Simulation summary

- AlZn2Y2(100) in P4/mbm, 13.8 Å thick film: PBEsol surface energy 1.35 J m-2
- WTiO3(100) in C2/m, 20.8 Å thick film: HSE06 (remark: doubtful: it includes the strain energy of another functional's geometry) surface energy 1.06 J m-2